First-principles data

DFT-r2SCAN run on OP2Zr6 (310) surface in #12 finished: work function = 3.7 eV
DFT-r2SCAN run on Be2GaTi2 (111) surface in #65 finished: work function = 4.3 eV
r²SCAN+rVV10 run on AsBi2Te (10-17) surface in #166 finished: work function = 4.1 eV
DFT-r2SCAN run on LaO6Ta2 (10-1) surface in #12 finished: work function = 2.1 eV
DFT-r2SCAN run on HfCuSiAs in P4/nmm, (102) surface finished: work function = 4.2 eV
DFT-r2SCAN run on Ru3SiV2 (100) surface in #65 finished: work function = 4.6 eV
r²SCAN+rVV10 run on Al2LiRh (110) surface in #225 finished: work function = 4.2 eV
DFT-r2SCAN run on Hf2AlSi2 in Immm, (011) surface finished: work function = 4.2 eV